We ran PET-OMat-S (machine-learned potential) on trigonal C3 Mo2 Ta4 (space group P3m1) and found that its polycrystalline shear modulus in the Voigt-Reuss-Hill approximation is 115.5 GPa, its polycrystalline Young's modulus (Hill) is 299.5 GPa, its elastic tensor component C11 is 431.7 GPa, its elastic tensor component C12 is 133.1 GPa, its elastic tensor component C13 is 161.6 GPa and its elastic tensor component C33 is 436.1 GPa.
When monoclinic Pb3 S2 Se1 (space group C2/c) is calculated with PET-OMAD-S (machine-learned potential), the polycrystalline shear modulus in the Voigt-Reuss-Hill approximation is 24.33 GPa, the polycrystalline Young's modulus (Hill) is 63.04 GPa, the Poisson's ratio ν_H in the Hill approximation is 0.296, the polycrystalline longitudinal sound velocity is 3.248 km s⁻¹, the transverse acoustic velocity v_T in polycrystalline form is 1.749 km s⁻¹ and the θ_D from the mean sound velocity is 194.7 K.
We ran rVV10 on rhombohedral F30 O6 Se7 (space group R-3) and found that its polycrystalline shear modulus in the Voigt-Reuss-Hill approximation is 7.60 GPa, its polycrystalline Young's modulus (Hill) is 19.26 GPa, its elastic tensor component C11 is 24.25 GPa, its elastic tensor component C12 is 7.56 GPa and its elastic tensor component C13 is 5.13 GPa.
We ran PET-OMat-S (machine-learned potential) on orthorhombic Ag1 Al2 Co6 (space group Fmmm) and found that its polycrystalline shear modulus in the Voigt-Reuss-Hill approximation is 62.12 GPa, its polycrystalline Young's modulus (Hill) is 164.6 GPa, its Poisson's ratio ν_H in the Hill approximation is 0.325, its polycrystalline longitudinal sound velocity is 5.530 km s⁻¹, its transverse acoustic velocity v_T in polycrystalline form is 2.817 km s⁻¹ and its θ_D from the mean sound velocity is 408.8 K.
As measured, C1 Si1 (hexagonal, P63mc) has a Young's modulus of 400 GPa. As measured, C1 Si1 (phase not stated) has a shear modulus of 168.3 GPa (298 K, sample density 3.128 g/cm3). When trigonal C1 Si1 (space group P3m1) is calculated with GFN1-xTB (tight binding), the polycrystalline shear modulus in the Voigt-Reuss-Hill approximation is 127.2 GPa, the polycrystalline Young's modulus (Hill) is 315.2 GPa, the elastic tensor component C11 is 386.4 GPa, the elastic tensor component C12 is 119.4 GPa, the elastic tensor component C13 is 87.88 GPa and the elastic tensor component C33 is 445.9 GPa.
When orthorhombic Be1 Se1 Te3 Zn3 (space group Amm2) is calculated with MACE-MPA-0+D3(BJ) (machine-learned potential), the polycrystalline shear modulus in the Voigt-Reuss-Hill approximation is 24.44 GPa, the polycrystalline Young's modulus (Hill) is 64.35 GPa, the Poisson's ratio ν_H in the Hill approximation is 0.317, the polycrystalline longitudinal sound velocity is 4.085 km s⁻¹, the transverse acoustic velocity v_T in polycrystalline form is 2.117 km s⁻¹ and the θ_D from the mean sound velocity is 240.0 K.
When Hf2InN (space group R3m) is calculated with PET-OMAD-S (machine-learned potential), the polycrystalline shear modulus in the Voigt-Reuss-Hill approximation is 71.69 GPa, the polycrystalline Young's modulus (Hill) is 183.6 GPa, the elastic tensor component C11 is 234.6 GPa, the elastic tensor component C12 is 77.62 GPa, the elastic tensor component C13 is 101.0 GPa and the elastic tensor component C33 is 229.0 GPa.
We ran MACE-MPA-0 (machine-learned potential) on rhombohedral Al1 K1 O6 Pb1 Sn1 (space group R3) and found that its polycrystalline shear modulus in the Voigt-Reuss-Hill approximation is 56.98 GPa, its polycrystalline Young's modulus (Hill) is 146.4 GPa, its elastic tensor component C11 is 214.3 GPa, its elastic tensor component C12 is 94.06 GPa, its elastic tensor component C13 is 58.06 GPa and its elastic tensor component C33 is 181.6 GPa.